compound & symmetry & functional & result \\
\hline
TiAlSr₂S₅ & Cmc2₁, No. 36 & r2SCAN meta-GGA & Ti NQCC (absolute value) 35.9 MHz; highest-frequency Ti NQR line 7.67 MHz \\
AlY₂LaC & P4/mmm, No. 123 & r2SCAN meta-GGA & ε″ (interband, 0.5 eV) 27; ε″ (interband, 0.75 eV) 21; ε″ (interband, 1 eV) 17; ε″ (interband, 1.25 eV) 17; ε″ (interband, 1.5 eV) 20; ε″ (interband, 2 eV) 18 \\
PdNiLa & Immm, No. 71 & r2SCAN meta-GGA & ΔEf -0.52 eV/atom \\
ordered Zr₂Sn₀.₅Ge₀.₅ & P4/mcc, No. 124 & r2SCAN meta-GGA & L* 75; a* value 2; CIE 1976 b* coordinate 1; CIELAB chroma 2 \\